First-principles data

crystal	symmetry	system	theory	theoretical direct gap E_g,dir [eV]	experiment
In2Ga2SSe3	Pm	-3% biaxial strain in the (001) plane	DFT-LDA	1.105	-
monoclinic AlBN₂	#6	+1.5% biaxial strain in (100), no Poisson relaxation	rev-vdW-DF2	3.054	-
tetragonal AuCuAl₂Se₄	#82	shear strain of +2.25% between the [100] and [001] directions	rev-vdW-DF2	0.401	-
geikielite (MgTiO3)	R-3	-	HISS	6.136	band gap = 3.7 eV (geikielite)